Computed values

Heusler YAu2In [Fm-3m] by r2SCAN meta-GGA -> E$_f$ -0.79 eV per atom
NbN [Fm-3m], at 7.5 GPa by rev-vdW-DF2 (remark: doubtful) -> electronic density of states near the Fermi level (within about 0.2 eV) 0.443 states/eV per atom
trigonal LiMgGa$_2$Ge$_2$ [P3m1] by DFT (PBE) (remark: doubtful: it includes the strain energy of another functional's geometry) -> E$_f$ -0.10 eV per atom
Fe7Co [Cmmm] by DFT (PBE) -> electronic density of states near the Fermi level (within about 0.2 eV) 0.861 states/eV per atom, spin polarization near the Fermi level 30.55 %, maximum local spin moment 2.372 Bohr magnetons
VWC2 [Pmm2], -3% biaxial strain in the (001) plane by SCAN -> electronic density of states near the Fermi level (within about 0.2 eV) 0.630 states/eV per atom, Fermi-surface average of v$_F$ 3.269 10⁵ m/s
monoclinic PtPd$_3$Ge$_4$ [Pm] by DFT (PBE) -> electronic density of states near the Fermi level (within about 0.2 eV) 0.290 states/eV per atom
AlBN2 [P-62m], at 1 GPa by rev-vdW-DF2 -> (V − V$_0$)/V$_0$ -2.791 %
rhombohedral Sc$_2$InGaO$_6$ [R3], biaxially strained by +2% in the (11$\bar{2}$0) plane, cell otherwise fixed by DFT (PBEsol) (remark: doubtful) -> hole conductivity effective mass (directional harmonic mean) 1.862 m_e, strain energy 10.86 meV atom⁻¹
trigonal In$_3$AlN$_4$ [P3m1] by PET-OMAD-S (machine-learned potential) -> mean atomic volume 14.2 Å3/atom
tetragonal ZnGaAlSe$_4$ [I$\bar{4}$] by PBEsol+D3 -> calculated electronic band gap 1.90 eV
tetragonal HfZr$_3$O$_8$ [P$\bar{4}$2m] by DFT (PBEsol) -> softest optical mode frequency at q = 0 (negative if unstable) 98.51 cm⁻¹, average ε$_∞$ 5.482, n$_∞$ (orientational average) 2.341, n$_e$ − n$_o$ -0.120
rhombohedral Mo$_2$CoNiSi$_2$ [R$\bar{3}$m] by DFT (PBEsol) -> electronic density of states near the Fermi level (within about 0.2 eV) 0.665 states/eV per atom
Zr3Mo2VN6 [P3m1] by DFT (PBEsol) -> electronic density of states near the Fermi level (within about 0.4 eV) 0.464 states/eV per atom, spin polarization near the Fermi level 0.56 %, maximum local spin moment 0.199 Bohr magnetons
trigonal K$_2$ZrWCl$_6$ [P$\bar{3}$m1] by DFT (PBE) -> mean atomic volume 26.3 Å3/atom
orthorhombic NbV$_3$O$_8$ [Pmmm] by DFT (PBE) -> electronic density of states near the Fermi level (within about 0.4 eV) 0.524 states/eV per atom, spin polarization near the Fermi level 86.44 %, maximum local spin moment 1.283 Bohr magnetons
tetragonal SiO$_2$ [I4$_1$/amd] by vdW-DF-C09 (remark: doubtful: it includes the strain energy of another functional's geometry) -> E − E(P21) -72.36 meV atom⁻¹